Formula; Case; Theory; Remark; Binding energy of occupied level 31 (counted from the highest, with levels of like energy grouped) [eV]; Binding energy of occupied level 32 (counted from the highest, with levels of like energy grouped) [eV]; Binding energy of occupied level 33 (counted from the highest, with levels of like energy grouped) [eV]
gaseous Ru(dmae)2; name: bis(2-dimethylaminoethoxo)ruthenium; G0W0@ωB97X-D3(BJ)//ωB97X-D3(BJ); "not checked against measurements; a ground state's spin is unsure"; 23.4; 28.3; 29.2